First-principles data

Task: estimate the rev-vdW-DF2 result for the band of the bend of OH bonded to Si (mixed with the Si-O stretch of OH bonded to Si; motion of the slab's own bonds; one mode per cell) at the reacting site before the step O-H* + SiMe3(NMe2) → O-SiMe3* + HNMe2 on α-cristobalite SiO₂(101) with a trimethylsiloxy grafting density of 2.4 nm⁻² and 2.4 OH groups per nm² (1.6 nm² surface cell) (remark: not checked against measurements; one of several forms of this termination; less sure, as it couples to atoms that were held).
Answer: IIR per cell (E ⊥ surface) 93 km/mol

Task: estimate the DFT-PBEsol result for the band of the bend of SiH bonded to Ge and two Si (2 modes per cell) beside the reacting site before the step AsH3(g) → AsH2* + H* (at two bonded surface atoms (bare Ge and bare Ge)) on otherwise H-terminated Si(110) (1.3 nm² surface cell) (remark: not checked against measurements).
Answer: IIR per cell (E ⊥ surface) 1.1 km/mol

Q: What does DFT-PBEsol give for the band of the bend of NH bonded to two Si (one mode per cell) at the reacting site after the step N-HfCl3* + N2H4 → N-HfCl2(NHNH2)* + HCl (earlier: HfCl4 binds at N-H and loses Cl as HCl) on β-Si₃N₄(0001) with 6.0 NH₂/nm² and 6.0 NH/nm² (1.5 nm² surface cell) (remark: not checked against measurements; the product may have lower forms)?
A: The IIR per cell (E ⊥ surface) is 2.6 km/mol.

Q: What does DFT-PBEsol give for the band of the Al-O stretch of OH bonded to Al (mixed with the skeletal bend at Ga bonded to five O; the lower in wavenumber of 2 such; one mode per cell) at the reacting site after the step O-AlMe(OiPr)* + H2O → O-Al(OH)(OiPr)* + CH4 (earlier: AlMe2(OiPr) monomer binds at O-H and loses Me as CH4) on amorphous InGaZnO4 with 6.9 OH per nm² (1.2 nm² cell) (remark: not checked against measurements; one small patch, and a learned potential made the glass; the product may have lower forms)?
A: The IIR per cell (E ⊥ surface) is 3.4 km/mol.

Task: estimate the r2SCAN+rVV10 result for the band of the rock of CH3 bonded to C (mixed with the wag of CH2 bonded to C and Zn; the 2nd highest in wavenumber of 4 such; 2 modes per cell) at the reacting site after the step ZnEt2 → ZnEt* + Et* on Ru(0001) + 1/4 ML O (hcp hollows, 2×2) (1.0 nm² surface cell) (remark: not checked against measurements; the product may have lower forms).
Answer: IIR per cell (E ⊥ surface) 28 km/mol